[RPBE//rev-vdW-DF2] elementary step Al(N(CH₃)₂)3(ads) → Al(N(CH₃)₂)2(ads) + N(CH₃)₂(ads) on F-precovered RuAl(100) (Al termination, 11.2 F nm⁻²), 1.61 nm² cell (remark: the barrier may be too high, as the path starts above the reactants' lowest state; the layer rearranges into a higher form than its reference, and a lower one may exist; the search may have missed a lower arrangement of the layer; any barrier to entering the layer is left out): Ea,app (from the gas-phase reactant) = -0.25 eV
[RPBE//rev-vdW-DF2] reaction Ru(EtCp)(dmpd)* → Ru(cyclo[C(CH2CH3)CCHCHCH])(dmpd)* + H* on Ru(10-15) precovered with 1.2 dmpd per nm², 1.69 nm² cell, dmpd: 2,4-dimethylpentadienyl: Ea,app (from the gas-phase reactant) = 2.27 eV
[rev-vdW-DF2] reaction Ir(EtCp)(cod)* → Ir(cyclo[CCH2CH2CHCHCH2CH2CH])(EtCp)* + H* on Ir(111) precovered with 3.7 CO per nm², 1.61 nm² cell, cod: 1,5-cyclooctadiene (remark: this method missed its lab check on clean surfaces' barriers; any barrier to entering the layer is left out): Ea,app (from the gas-phase reactant) = -0.88 eV
[optB88-vdW//rev-vdW-DF2] the reaction Si2H6* → 2 SiH3* on Si-terminated NbSi2(10-12) precovered with 7.8 CH3O per nm², 1.53 nm² cell (remark: the same calculation in rev-vdW-DF2 missed its lab check on clean surfaces' barriers; the surface itself rearranges; the barrier may be too low, as DFT didn't follow the whole path): Ea,app (from the gas-phase reactant) = 2.48 eV
[optB88-vdW//rev-vdW-DF2] the reaction TiCpCl3* → TiCl3* + (Cp)* on Si-terminated C54-TiSi2(111) precovered with 17.6 Ti per nm², 1.36 nm² cell (remark: the same calculation in rev-vdW-DF2 missed its lab check on clean surfaces' barriers; DFT didn't follow the whole path): Ea,app (from the gas-phase reactant) = -3.92 eV
[r2SCAN+rVV10//rev-vdW-DF2] the reaction CH3CH2I* → C2H5* + I* on Mo(110) precovered with 10.7 O per nm², 1.12 nm² cell (remark: the same calculation in rev-vdW-DF2 missed its lab check on clean surfaces' barriers; the layer has a lower arrangement that the search missed; the barrier may be too high, as the path starts above the reactants' lowest state; the layer rearranges into a higher form than its reference, and a lower one may exist; any barrier to entering the layer is left out): Ea,app (from the gas-phase reactant) = -0.55 eV
[RPBE//rev-vdW-DF2] Co(CH₂CHCH₂)(CO)₃* → Co(CH₂CHCH₂)(CO)₂* + CO* step on a mixed Co/Si-terminated CoSi(100) slab carrying 5.1 co-adsorbed I per nm², 1.56 nm² cell: Ea,app (from the gas-phase reactant) = 3.78 eV
[r2SCAN+rVV10//rev-vdW-DF2] reaction Rh(acac)(cod)* → Rh(CH3C(O)CHC(CH2)O)(cod)* + H* on Rh(111) precovered with 5.7 CO per nm², 1.57 nm² cell, acac: acetylacetonate, cod: 1,5-cyclooctadiene (remark: the same calculation in rev-vdW-DF2 missed its lab check on clean surfaces' barriers; any barrier to entering the layer is left out; the slab's lower magnetic state isn't used): Ea,app (from the gas-phase reactant) = -3.33 eV
[r2SCAN+rVV10//rev-vdW-DF2] Cl loss from SiH₃Cl* to give SiH₃* and Cl* on the Si-terminated (101̄2) facet of TaSi₂ already carrying 6.5 I adatoms per nm², 1.53 nm² cell (remark: the same calculation in rev-vdW-DF2 missed its lab check on clean surfaces' barriers; the barrier may be far too high, as the path may not begin at the reactant's lowest pose; the surface itself rearranges; the search may have missed a lower arrangement of the layer): Ea,app (from the gas-phase reactant) = 1.56 eV
[r2SCAN+rVV10//rev-vdW-DF2] reaction AlH2(acac)* → AlH(acac)* + H* on Al-terminated NiAl(100), acac: acetylacetonate (remark: the same calculation in rev-vdW-DF2 missed its lab check): Ea,app (from the gas-phase reactant) = -3.64 eV
[rev-vdW-DF2] reaction SiCl₄* → SiCl₃* + Cl* on Ni-terminated δ-Ni₂Si(100) (axes b < a < c) precovered with 3.8 SiCl per nm², 1.05 nm² cell (remark: this method missed its lab check on clean surfaces' barriers; any barrier to entering the layer is left out; the saddle is mainly another motion than the bond's breaking): Ea,app (from the gas-phase reactant) = -0.49 eV
[optB88-vdW//rev-vdW-DF2] transfer of one iodine atom from ScI₃* to the surface, leaving ScI₂*, on Al/Sc-terminated Al₃Sc(111) with Sc preadsorbed at an areal density of 10.3 nm⁻², 1.16 nm² cell (remark: the same calculation in rev-vdW-DF2 missed its lab check on clean surfaces' barriers; the saddle has no imaginary mode on a rigid slab): Ea,app (from the gas-phase reactant) = -4.32 eV, change in apparent activation energy relative to the clean surface, both measured from the gas phase = -1.38 eV
[RPBE//rev-vdW-DF2] reaction Si(CH₃)₃(N(C(CH₃)(NCH₃))(CH₃))* → Si(CH₃)₂(N(C(CH₃)(NCH₃))(CH₃))* + CH₃* on Co(0001): Ea,app (from the gas-phase reactant) = 2.28 eV
[optB88-vdW//rev-vdW-DF2] H loss from SiH₃CH₃* to give SiH₂CH₃* and H* on the Si-terminated (110) facet of Mo₃Si already carrying 11.1 C adatoms per nm², 1.35 nm² cell (remark: the same calculation in rev-vdW-DF2 missed its lab check on clean surfaces' barriers; the layer has a lower arrangement that the search missed; the surface itself rearranges; counts from the reactant's rearranged layer; may include a further rebuilding of the surface; any barrier to entering the layer is left out): Ea,app (from the gas-phase reactant) = 0.09 eV
[rev-vdW-DF2] the reaction SiHCl3* → SiHCl2* + Cl* on Si-terminated tetragonal MoSi2(112) precovered with 4.0 PF3 per nm², 1.24 nm² cell (remark: this method missed its lab check on clean surfaces' barriers; the layer has a lower arrangement that the search missed; the search may have missed a lower arrangement of the layer; any barrier to entering the layer is left out; only an estimate, as no saddle converged): Ea,app (from the gas-phase reactant) = 0.24 eV
[r2SCAN+rVV10//rev-vdW-DF2] Co(CO)₃(NO)* → Co(CO)₂(NO)* + CO* on C₂H₅-precovered (3.3 nm⁻²) Al/Co-terminated CoAl(110), 0.91 nm² cell (remark: the same calculation in rev-vdW-DF2 missed its lab check on clean surfaces' barriers; the saddle has no imaginary mode on a rigid slab; the slab's lower magnetic state isn't used; further bonds break past the saddle): Ea,app (from the gas-phase reactant) = -3.44 eV
[optB88-vdW//rev-vdW-DF2] reaction Ni(EtCp)2* → Ni(EtCp)* + (EtCp)* on Ni/Si-terminated NiSi(111) precovered with 2.6 N(CH3)2 per nm², 1.54 nm² cell (remark: the same calculation in rev-vdW-DF2 missed its lab check on clean surfaces' barriers; a lower path may have been missed; any barrier to entering the layer is left out; only an estimate, as no saddle converged): Ea,app (from the gas-phase reactant) = -0.41 eV
[RPBE//rev-vdW-DF2] reaction Al(N(CH3)2)3* → Al(N(CH3)2)2* + N(CH3)2* on Al-terminated θ-CuAl2(001) precovered with 21.9 Cu per nm², 1.83 nm² cell (remark: the layer has a lower arrangement that the search missed; the surface itself rearranges; the layer rearranges into a lower form than its reference; the layer is metastable): Ea,app (from the gas-phase reactant) = -0.20 eV, change in apparent activation energy relative to the clean surface, both measured from the gas phase = 0.28 eV
[RPBE//rev-vdW-DF2] reaction SiH2Cl2* → SiHCl2* + H* on Si-terminated CoSi2(111) precovered with 2.7 Me-amd per nm², 1.49 nm² cell, Me-amd: N,N'-dimethylacetamidinate (remark: the layer has a lower arrangement that the search missed; any barrier to entering the layer is left out): Ea,app (from the gas-phase reactant) = 0.78 eV
[optB88-vdW//rev-vdW-DF2] the reaction SiH4* → SiH3* + H* on Ru/Si-terminated CsCl-type RuSi(110) precovered with 8.2 Cl per nm², 0.97 nm² cell (remark: the same calculation in rev-vdW-DF2 missed its lab check on clean surfaces' barriers; the layer has a lower arrangement that the search missed; the surface itself rearranges; the layer rearranges into a higher form than its reference, and a lower one may exist; the search may have missed a lower arrangement of the layer; any barrier to entering the layer is left out): Ea,app (from the gas-phase reactant) = -0.39 eV